monoclinic (P21/c) Hf0.5Zr0.5O2 with Sc on 12.5% of the cation sites and Nb on 12.5% of the cation sites, stress-free, one quasi-random Hf12Zr12Sc4Nb4O64 cell | HSE06 on r2SCAN+rVV10 geometries (remark: not checked against measurements) | HOMO energy relative to the polar Pca2_1 phase, anion-aligned 0.01 eV | conduction band minimum relative to that of the polar Pca21 phase (aligned at the anions) -0.18 eV
antipolar orthorhombic (Pbca) HfO2 doped with 18.8 cat.% Sc, charge-compensated by oxygen vacancies on 4.69% of the O sites, relaxed lattice parameters and positions (zero stress), one Hf26Sc6O61 SQS, no configurational averaging | HSE06 on r2SCAN+rVV10 geometries (remark: not checked against measurements; the polar phase is strongly distorted; a more distorted form of the stress-free polar phase is lower) | HOMO energy relative to the polar Pca2_1 phase, anion-aligned -0.18 eV | conduction band minimum relative to that of the polar Pca21 phase (aligned at the anions) -0.22 eV
tetragonal polymorph of Hf0.5Zr0.5O2 (P42/nmc) with 12.5% of its cation sites taken by Ga and 12.5% by Nb, relaxed lattice parameters and positions (zero stress), one Hf12Zr12Ga4Nb4O64 SQS, no configurational averaging | HSE06 on r2SCAN+rVV10 geometries (remark: not checked against measurements; the tetragonal cell is distorted, and is tetragonal only on average) | HOMO energy relative to the polar Pca2_1 phase, anion-aligned -0.19 eV | conduction band minimum relative to that of the polar Pca21 phase (aligned at the anions) -0.08 eV
P21/c HfO2 with 25% of the cations replaced by Zr, relaxed lattice parameters and positions (zero stress), one Hf24Zr8O64 SQS, no configurational averaging | HSE06 on r2SCAN+rVV10 geometries (remark: not checked against measurements) | HOMO energy relative to the polar Pca2_1 phase, anion-aligned 0.03 eV | conduction band minimum relative to that of the polar Pca21 phase (aligned at the anions) -0.28 eV
antipolar orthorhombic (Pbca) ZrO2 co-doped with 3.12 cat.% Y and 3.12 cat.% Nb, relaxed lattice parameters and positions (zero stress), one Zr30YNbO64 SQS, no configurational averaging | HSE06 on r2SCAN+rVV10 geometries (remark: not checked against measurements) | HOMO energy relative to the polar Pca2_1 phase, anion-aligned -0.13 eV | conduction band minimum relative to that of the polar Pca21 phase (aligned at the anions) -0.05 eV
antipolar orthorhombic (Pbca) Hf0.5Zr0.5O2 doped with 6.25 cat.% Lu, charge-compensated by oxygen vacancies on 1.56% of the O sites, relaxed lattice parameters and positions (zero stress), one Hf15Zr15Lu2O63 SQS, no configurational averaging | HSE06 on r2SCAN+rVV10 geometries (remark: not checked against measurements) | HOMO energy relative to the polar Pca2_1 phase, anion-aligned -0.10 eV | conduction band minimum relative to that of the polar Pca21 phase (aligned at the anions) 0.02 eV
tetragonal (P42/nmc) HfO2 co-doped with Y on 12.5% and Si on 6.25% of the cation sites, with compensating vacancies on 3.12% of the O sites, relaxed lattice parameters and positions (zero stress), one Hf26Y4Si2O62 SQS, no configurational averaging | HSE06 on r2SCAN+rVV10 geometries (remark: not checked against measurements; the polar phase is strongly distorted) | HOMO energy relative to the polar Pca2_1 phase, anion-aligned -0.11 eV | conduction band minimum relative to that of the polar Pca21 phase (aligned at the anions) 0.40 eV
antipolar orthorhombic (Pbca) ZrO2 with Ga on 6.25% of the cation sites and F on 3.12% of the anion sites, stress-free, one quasi-random Zr30Ga2O62F2 cell | HSE06 on r2SCAN+rVV10 geometries (remark: not checked against measurements) | HOMO energy relative to the polar Pca2_1 phase, anion-aligned 0.03 eV | conduction band minimum relative to that of the polar Pca21 phase (aligned at the anions) -0.26 eV
Pbcn HfO2 with Si on 3.12% of cation sites and uncompensated O vacancies on 1.56% of O sites, relaxed lattice parameters and positions (zero stress), one Hf31SiO63 SQS, no configurational averaging | HSE06 on r2SCAN+rVV10 geometries (remark: not checked against measurements) | HOMO energy relative to the polar Pca2_1 phase, anion-aligned -1.12 eV | conduction band minimum relative to that of the polar Pca21 phase (aligned at the anions) -0.24 eV
HfO2 in the tetragonal P42/nmc structure with Yb replacing 18.8% of the cations, charge-balanced by vacancies on 4.69% of the O sites, relaxed lattice parameters and positions (zero stress), one Hf26Yb6O61 SQS, no configurational averaging | HSE06 on r2SCAN+rVV10 geometries (remark: not checked against measurements; the polar phase is strongly distorted; a more distorted form of the stress-free polar phase is lower; the tetragonal cell is distorted, and is tetragonal only on average; nearer to cubic than to tetragonal; 4f levels left out) | HOMO energy relative to the polar Pca2_1 phase, anion-aligned 0.02 eV | conduction band minimum relative to that of the polar Pca21 phase (aligned at the anions) 0.27 eV
antipolar orthorhombic (Pbca) HfO2 doped with 6.25 cat.% Ce, relaxed lattice parameters and positions (zero stress), one Hf30Ce2O64 SQS, no configurational averaging | HSE06 on r2SCAN+rVV10 geometries (remark: not checked against measurements) | HOMO energy relative to the polar Pca2_1 phase, anion-aligned -0.11 eV | conduction band minimum relative to that of the polar Pca21 phase (aligned at the anions) 0.02 eV
monoclinic (P21/c) HfO2 with Co on 6.25% of the cation sites and compensating vacancies on 3.12% of the O sites, stress-free, one quasi-random Hf30Co2O62 cell | HSE06 on r2SCAN+rVV10 geometries (remark: not checked against measurements) | HOMO energy relative to the polar Pca2_1 phase, anion-aligned 0.04 eV | conduction band minimum relative to that of the polar Pca21 phase (aligned at the anions) 0.19 eV